Simulation summary

With r2SCAN+U, we obtain for Co7YbF16 (C2, no. 5) a V/N of 11.2 Å3/atom.
Calculations on Ta2LiN3 (Pmmn, no. 59) with DFT-r2SCAN yield a V/N of 10.1 Å3/atom.
With r2SCAN+U, we obtain for MgCuO2 (Cmme, no. 67) a formation enthalpy of -1.90 eV per atom.
Calculations on RuY2Li (P4/mbm, no. 127) with SCAN yield a density of 5.62 g/cm³ and a total density of states (TDOS) at EF of 0.57 per eV per atom.
With DFT-r2SCAN, we obtain for CsLuO2 (P63/mmc) a shear modulus μ of 49 GPa and an E-modulus of 125 GPa.
With DFT-r2SCAN, we obtain for Co4AlSi3 (R3) a density of 6.61 g/cm³, an E_hull (compound itself excluded from the hull) of 21 meV/atom, a cohesive energy of 5.04 eV per atom and a total density of states (TDOS) at EF of 0.30 per eV per atom.
With DFT-r2SCAN, we obtain for the SnMgLa(013) surface (Pnma, no. 62) an E_vac − EF of 3.32 eV.
With DFT-HSE06, we obtain for BaReO3 (Pm-3m) a calculated energy gap of 2.55 eV.
With DFT-r2SCAN, we obtain for Hf4La3RbSb2Te2O24 (P-3, no. 147) a formation enthalpy of -2.71 eV per atom.
Calculations on CoMn2Sb (P4/nmm, no. 129) with DFT-r2SCAN yield a density of 8.22 g/cm³, an E_hull (compound itself excluded from the hull) of 142 meV/atom, a cohesive energy of 3.49 eV per atom and a total density of states (TDOS) at EF of 0.48 per eV per atom.
Calculations on GdY2Sc3O12 (Cm, no. 8) with DFT-r2SCAN yield a density of 5.16 g/cm³, an E_hull (compound itself excluded from the hull) of 82 meV/atom and a cohesive energy of 6.36 eV per atom.
With DFT-r2SCAN, we obtain for Ir3OsCe2 (R-3m, no. 166) a V/N of 18.2 Å3/atom.
With DFT-r2SCAN, we obtain for Th2Ga2O7 (Fd-3m, no. 227) a net spin moment of 0.00 μB/atom.
With DFT-HSE06, we obtain for InZnCd2MgLiS6 (P2/m, no. 10) a calculated energy gap of 2.63 eV.
Calculations on Mo12CrFe7O48 (R3, no. 146) with r2SCAN+U yield a density of 3.38 g/cm³ and an E_hull (compound itself excluded from the hull) of 1 meV/atom.
Calculations on Th3Sc5Cs2As4Te6 (R-3m, no. 166) with DFT-r2SCAN yield a B0 of 54 GPa.